DFT results

At the PBE level, trigonal MgCuSe2 in P3m1 (shear strain of +1.5% between the [11-20] and [0001] directions) shows a mean distance to the nearest neighbour of 2.461 Å, a shortest distance from Se to its first shell of neighbours of 2.435 Å and a longest distance from Se to its first shell of neighbours of 2.623 Å.

According to LDA, rhombohedral ScGaAl2O6 in R3 (under biaxial strain of +3.6% in the (10-10) plane, other dimensions fixed) has a mean distance to the nearest neighbour of 1.922 Å, a shortest distance from Sc to its first shell of neighbours of 2.032 Å and a longest distance from Sc to its first shell of neighbours of 2.245 Å.

At the PBEsol level, Ag6SnSb in Pmm2 (+3% biaxial strain in the (001) plane, other dimensions held) shows a mean distance to the nearest neighbour of 2.957 Å, a shortest distance from Ag to its first shell of neighbours of 2.937 Å and a longest distance from Ag to its first shell of neighbours of 3.116 Å.

At the PBE level, NaCl-type hafnium monocarbide (uniaxial [001] strain of +2%, laterally clamped) shows a mean distance to the nearest neighbour of 2.324 Å, a shortest distance from Hf to its first shell of neighbours of 2.324 Å and a longest distance from Hf to its first shell of neighbours of 2.370 Å.

According to PBEsol, PdGeO2 in R-3m (+2.4% biaxial strain in the (0001) plane, other dimensions held) has a mean distance to the nearest neighbour of 2.055 Å, a shortest distance from Ge to its first shell of neighbours of 2.036 Å and a longest distance from Ge to its first shell of neighbours of 2.036 Å.

According to PBEsol, rhombohedral TiAl3O6 in R3 (lattice parameters set to YAl3O6 values) has a mean distance to the nearest neighbour of 1.922 Å and a mean distance from the Ti site to its 3 nearest neighbours of 2.023 Å.

At the PBEsol level, tetragonal lead zirconium oxide (PbZrO3) in P4mm (lattice parameters set to PbTiO3 values) shows a mean distance to the nearest neighbour of 2.066 Å and a mean distance from the Zr site to its 5 nearest neighbours of 1.982 Å.

At the PBE level, a sheet of TaMoS4 shows a mean distance to the nearest neighbour of 2.436 Å, a height between the outermost atoms of 3.124 Å, a lattice constant a of 3.276 Å, a lattice constant b of 5.679 Å and a mean distance from the Ta site to its 6 nearest neighbours of 2.461 Å.

At the r2SCAN level, monoclinic La2Lu2N3F3 in Pm (under biaxial strain of +2% in the (001) plane, other dimensions fixed) shows a mean distance to the nearest neighbour of 2.322 Å, a shortest distance from La to its first shell of neighbours of 2.334 Å and a longest distance from La to its first shell of neighbours of 2.766 Å.

According to PBE, a 2D slab of NiAsS3 has a mean distance to the nearest neighbour of 2.321 Å, a height between the outermost atoms of 2.541 Å, a lattice constant a of 6.201 Å and a mean distance from the As site to its 4 nearest neighbours of 2.483 Å.

At the PBE+D3(BJ) level, monoclinic VReS2Te2 in Pm (lattice parameters set to MoReS2Te2 values) shows a mean distance to the nearest neighbour of 2.461 Å and a mean distance from the V site to its 6 nearest neighbours of 2.519 Å.

According to r2SCAN, orthorhombic TiNb3O8 in Immm (under biaxial strain of -3% in the (001) plane, other dimensions fixed) has a mean distance to the nearest neighbour of 1.934 Å, a shortest distance from Ti to its first shell of neighbours of 1.914 Å and a longest distance from Ti to its first shell of neighbours of 1.919 Å.

According to r²SCAN+D3(BJ), MoSeS in P-3m1 (+1.6% biaxial strain in the (0001) plane, other dimensions held) has a mean distance to the nearest neighbour of 2.477 Å, a shortest distance from S to its first shell of neighbours of 2.430 Å and a longest distance from S to its first shell of neighbours of 2.430 Å.

According to PBEsol, perovskite potassium trifluorozincate in Pm-3m (lattice parameters set to KNiF3 values) has a mean distance to the nearest neighbour of 2.154 Å and a mean distance from the Zn site to its 6 nearest neighbours of 1.990 Å.

At the PBEsol level, hexagonal ordered W0.5Mo0.5Co3 in P-6m2 (shear strain of +3.6% between the [1-100] and [0001] directions) shows a mean distance to the nearest neighbour of 2.439 Å, a shortest distance from W to its first shell of neighbours of 2.476 Å and a longest distance from W to its first shell of neighbours of 2.559 Å.

At the PBEsol level, monoclinic Ga2AlInAsBi3 in Cm (uniaxial [010] strain of +2%, laterally clamped) shows a mean distance to the nearest neighbour of 2.645 Å, a shortest distance from Al to its first shell of neighbours of 2.599 Å and a longest distance from Al to its first shell of neighbours of 2.847 Å.